DFT results

compound, symmetry, method, result
Na2LiBi, #194, r²SCAN+rVV10, volume 26.8 Å³ per atom
K2HgF6, #164, r2SCAN, computed least direct gap 1.14 eV; computed band gap with spin-orbit coupling 1.00 eV
VRhGa, #194, r2SCAN, nearest neighbours (Rh–Ga) 2.51 Å; nearest neighbours (V–V) 2.53 Å
Y4Rh7Sb6, #229, r2SCAN, energy of formation -0.96 eV per atom
Pm2TbIn3Se6, #12, r²SCAN+rVV10, hole mass (normal to the ab plane) 0.14 m_e; hole mass (along a) 0.34 m_e; hole mass (along b) 0.34 m_e
CaBiTaO5, Pbca, r2SCAN, mean Bader charge (Ca) 1.61 e; mean Bader charge (Bi) 1.94 e; mean Bader charge (Ta) 2.94 e; mean Bader charge (O) -1.30 e
Y3RhIn2Al3, P-62m, r2SCAN, elastic constant (C11) 142 GPa; elastic constant (C12) 44.8 GPa; elastic constant (C13) 56.8 GPa; elastic constant (C33) 155 GPa; elastic constant (C44) 76.3 GPa
C20H20Cl2CoN4O10, #2, r²SCAN+rVV10, mean electron mass 2.40 electron masses